Computed values

MgSe7Y4 (space group Cm) was studied in r2SCAN+rVV10, where its mean Bader basin volume (Y) equals 15.2 Å³, its mean Bader basin volume (Mg) equals 6.1 Å³ and its mean Bader basin volume (Se) equals 33.1 Å³.

Ag5Mg6Zn (space group P2/m) was studied in r2SCAN meta-GGA, where its mean Bader basin volume (Mg) equals 6.3 Å³, its mean Bader basin volume (Ag) equals 30.0 Å³ and its mean Bader basin volume (Zn) equals 27.2 Å³.

Sr2Fe(CN)2 (space group Ibam) was studied in r2SCAN meta-GGA, where its mean Bader basin volume (Sr) equals 17.2 Å³, its mean Bader basin volume (Fe) equals 12.8 Å³, its mean Bader basin volume (C) equals 10.6 Å³ and its mean Bader basin volume (N) equals 15.7 Å³.

Within r2SCAN meta-GGA, Ag3Zn2Al (space group Cmmm) is found to have a mean Bader basin volume (Ag) of 19.1 Å³, a mean Bader basin volume (Zn) of 13.1 Å³ and a mean Bader basin volume (Al) of 10.5 Å³.

Ga2PV8 (space group C2/m) was studied in r2SCAN meta-GGA, where its mean Bader basin volume (V) equals 12.0 Å³, its mean Bader basin volume (Ga) equals 16.2 Å³ and its mean Bader basin volume (P) equals 17.4 Å³.

Within r2SCAN+rVV10, C4H14MnN8O6 (space group P-1) is found to have a mean Bader basin volume (Mn) of 10.2 Å³, a mean Bader basin volume (C) of 7.6 Å³, a mean Bader basin volume (O) of 18.0 Å³, a mean Bader basin volume (N) of 14.4 Å³ and a mean Bader basin volume (H) of 2.3 Å³.

Within r2SCAN+U, BaFe4O11Ti2 (space group C2/c) is found to have a mean Bader basin volume (Ba) of 21.1 Å³, a mean Bader basin volume (Fe) of 7.7 Å³, a mean Bader basin volume (Ti) of 7.2 Å³ and a mean Bader basin volume (O) of 12.2 Å³.

AuBaMg3 (space group Pm-3m) was studied in r2SCAN meta-GGA, where its mean Bader basin volume (Ba) equals 34.6 Å³, its mean Bader basin volume (Mg) equals 13.4 Å³ and its mean Bader basin volume (Au) equals 68.3 Å³.